the reaction SiI3CH3* → CH3* + SiI3* on Mo(110) was studied in RPBE//rev-vdW-DF2 (remark: it probably has a faster way to split; only an estimate, as no saddle converged; a reactant or product has no intact minimum), where its transition-state energy relative to the gas-phase reactant equals 0.09 eV.
Within r2SCAN+rVV10//rev-vdW-DF2, the reaction Ru(C6H6)(chd)* → Ru(cyclo[CCHCHCHCHCH])(chd)* + H* on Ru(0001) precovered with 7.5 H per nm² (1.59 nm² cell, chd: 1,3-cyclohexadiene) (remark: the same calculation in rev-vdW-DF2 missed its lab check on clean surfaces' barriers; any barrier to entering the layer is left out) is found to have a transition-state energy relative to the gas-phase reactant of -1.09 eV.
Cl transfer to the surface, SiCl3OC(CH3)(CHC(CH3)(O))* → SiCl2OC(CH3)(CHC(CH3)(O))* + Cl*, on Si-terminated CoSi2(111) was studied in optB88-vdW//rev-vdW-DF2 (remark: the same calculation in rev-vdW-DF2 missed its lab check), where its transition-state energy relative to the gas-phase reactant equals -0.22 eV.
the reaction Cu(acac)2* → Cu(acac)* + acac* on Al-terminated θ-CuAl2(001) precovered with 3.8 CH3 per nm² (1.83 nm² cell, acac: acetylacetonate) was studied in RPBE//rev-vdW-DF2 (remark: the barrier may be far too high, as the path may not begin at the reactant's lowest pose; the surface itself rearranges; the layer rearranges into a higher form than its reference, and a lower one may exist; the search may have missed a lower arrangement of the layer; an earlier saddle may be higher), where its transition-state energy relative to the gas-phase reactant equals -0.67 eV.
H abstraction from SiH4* forming SiH3* and H* on Rh(111) functionalized with 1.3 acac per nm² (1.57 nm² cell, acac: acetylacetonate) was studied in r2SCAN+rVV10//rev-vdW-DF2 (remark: the same calculation in rev-vdW-DF2 missed its lab check on clean surfaces' barriers; the path may rise further; only an estimate, as no saddle converged; the slab's lower magnetic state isn't used; further bonds break past the saddle), where its transition-state energy relative to the gas-phase reactant equals -0.19 eV.
the reaction Mo(N(CH3)2)4* → Mo(N(CH3)2)3* + N(CH3)2* on Si-terminated tetragonal MoSi2(112) precovered with 6.1 Cl per nm² (supercell area of 1.65 nm²) was studied in rev-vdW-DF2 (remark: this method missed its lab check on clean surfaces' barriers; the surface itself rearranges; the layer rearranges into a higher form than its reference, and a lower one may exist; the search may have missed a lower arrangement of the layer; may include a further rebuilding of the surface; any barrier to entering the layer is left out), where its transition-state energy relative to the gas-phase reactant equals 0.04 eV.
the reaction Ni(CH2CHCH2)(Cp)* → Ni(CH2CHCH)(Cp)* + H* on Ni(111) was studied in RPBE//rev-vdW-DF2 (remark: the barrier may be too low, as DFT didn't follow the whole path), where its transition-state energy relative to the gas-phase reactant equals 0.95 eV.
Within rev-vdW-DF2, splitting of Al(CH2CHCH2)(C2H5)2* into Al(C2H5)2* + CH2CHCH2* on the mixed aluminum/cobalt-terminated CoAl(110) surface (remark: this method missed its lab check; the saddle has no imaginary mode on a rigid slab) is found to have a transition-state energy relative to the gas-phase reactant of -2.69 eV.
Within RPBE//rev-vdW-DF2, HCOOH* dissociation to COOH* + H* on F/Ir(111) with 11.6 F atoms/nm² (supercell area of 1.03 nm²) (remark: any barrier to entering the layer is left out) is found to have a transition-state energy relative to the gas-phase reactant of 0.16 eV.
Within r2SCAN+rVV10//rev-vdW-DF2, Al(Me-amd)I2* → AlI2* + Me-amd* on Al/Sc-terminated Al3Sc(111) (Me-amd: N,N'-dimethylacetamidinate) (remark: the same calculation in rev-vdW-DF2 missed its lab check; DFT didn't follow the whole path) is found to have a transition-state energy relative to the gas-phase reactant of -1.17 eV.
CH3CH2I* → CH3CHI* + H* on Cu(111) was studied in RPBE//rev-vdW-DF2, where its transition-state energy relative to the gas-phase reactant equals 1.96 eV.
the dissociation of adsorbed CH3CH(CH3)CH3 into adsorbed CH3C(CH3)CH3 and H on the Hf/N-terminated HfN(100) surface was studied in RPBE//rev-vdW-DF2 (remark: the program warned about an electronic state), where its transition-state energy relative to the gas-phase reactant equals 2.02 eV.